Formula; Space group; System; Method; Net moment [μB/atom]
Co₂Ag; P3̄m1; keeping the RhCo₂ lattice; DFT-PBEsol; 1.09